First-principles data

one Nb adatom on a bare (010)-oriented NiSi surface (Pnma cell with its shortest axis along b) was studied in transition-state theory on RPBE with r²SCAN+rVV10's prefactor (remark: the same calculation in r2SCAN+rVV10 missed its lab check on barriers; probably depends on the cell's size; the thin slab distorts; the surface is metastable, as it has a lower form), where its hop frequency per pathway in the second easiest direction at 25 °C equals 2.2e-33 s⁻¹, its hop frequency per pathway in the second easiest direction at 100 °C equals 3.2e-24 s⁻¹, its hop frequency per pathway in the second easiest direction at 250 °C equals 9.1e-14 s⁻¹ and its hop frequency per pathway in the second easiest direction at 400 °C equals 5.7e-08 s⁻¹.
a single Zn adatom on bare NiAl(110) was studied in transition-state theory on r²SCAN+rVV10 (remark: this method missed its lab check on barriers; a lower route may have been missed), where its hop frequency per pathway in the second easiest direction at 25 °C equals 3500 s⁻¹, its hop frequency per pathway in the second easiest direction at 100 °C equals 220000 s⁻¹, its hop frequency per pathway in the second easiest direction at 250 °C equals 2.4e+07 s⁻¹ and its hop frequency per pathway in the second easiest direction at 400 °C equals 3.2e+08 s⁻¹.
Within transition-state theory on rev-vdW-DF2, a single Sb adatom on bare cubic TaN(100), distorted (remark: the same calculation in r2SCAN+rVV10 missed its lab check on barriers; a lower route may have been missed; a soft, vacancy-free slab, unlike the real crystal) is found to have a hop frequency per pathway in the second easiest direction at 25 °C of 2700 s⁻¹, a hop frequency per pathway in the second easiest direction at 100 °C of 150000 s⁻¹, a hop frequency per pathway in the second easiest direction at 250 °C of 1.5e+07 s⁻¹ and a hop frequency per pathway in the second easiest direction at 400 °C of 1.9e+08 s⁻¹.
Within transition-state theory on rev-vdW-DF2, a single Ru adatom on bare anatase TiO2(101) (remark: the same calculation in r2SCAN+rVV10 missed its lab check on barriers; the search for paths was incomplete; a saddle lies slightly off the traced path; it lies within the top layers, so is no ordinary adatom; assumes that the spin changes freely along the path; the prefactor is assumed, and may be tenfold off) is found to have a hop frequency per pathway in the second easiest direction at 25 °C of 1.9e-19 s⁻¹, a hop frequency per pathway in the second easiest direction at 100 °C of 5e-13 s⁻¹, a hop frequency per pathway in the second easiest direction at 250 °C of 1.2e-05 s⁻¹ and a hop frequency per pathway in the second easiest direction at 400 °C of 0.15 s⁻¹.
an isolated Mg adatom on clean wurtzite ZnO(10-10) was studied in transition-state theory on HSE06//r²SCAN+rVV10 with r²SCAN+rVV10's prefactor (remark: the same calculation in r2SCAN+rVV10 missed its lab check on barriers; the adatom is metastable, as it's lower once it enters or rearranges the surface), where its hop frequency per pathway in the second easiest direction at 25 °C equals 3.3e-06 s⁻¹, its hop frequency per pathway in the second easiest direction at 100 °C equals 0.024 s⁻¹, its hop frequency per pathway in the second easiest direction at 250 °C equals 610 s⁻¹ and its hop frequency per pathway in the second easiest direction at 400 °C equals 170000 s⁻¹.
a Rh adatom on bare GaAs(110) was studied in transition-state theory on r²SCAN+rVV10 (remark: this method missed its lab check on barriers; it lies within the top layers, so is no ordinary adatom; the saddle lies beneath the surface), where its hop frequency per pathway in the second easiest direction at 25 °C equals 2.1e-09 s⁻¹, its hop frequency per pathway in the second easiest direction at 100 °C equals 3.4e-05 s⁻¹, its hop frequency per pathway in the second easiest direction at 250 °C equals 2.0 s⁻¹ and its hop frequency per pathway in the second easiest direction at 400 °C equals 910 s⁻¹.
a single Re adatom on bare GaN(10-10) was studied in transition-state theory on PBEsol with r²SCAN+rVV10's prefactor (remark: the same calculation in r2SCAN+rVV10 missed its lab check on barriers; the adatom is metastable, as it's lower once it enters or rearranges the surface; assumes that the spin changes freely along the path), where its hop frequency per pathway in the second easiest direction at 25 °C equals 5.8e-34 s⁻¹, its hop frequency per pathway in the second easiest direction at 100 °C equals 1.6e-24 s⁻¹, its hop frequency per pathway in the second easiest direction at 250 °C equals 8.9e-14 s⁻¹ and its hop frequency per pathway in the second easiest direction at 400 °C equals 8.1e-08 s⁻¹.
Within transition-state theory on PBEsol with r²SCAN+rVV10's prefactor, a single Ga adatom on Cu(110) (remark: the same calculation in r2SCAN+rVV10 missed its lab check on barriers) is found to have a hop frequency per pathway in the second easiest direction at 25 °C of 0.0028 s⁻¹, a hop frequency per pathway in the second easiest direction at 100 °C of 3.1 s⁻¹, a hop frequency per pathway in the second easiest direction at 250 °C of 9000 s⁻¹ and a hop frequency per pathway in the second easiest direction at 400 °C of 750000 s⁻¹.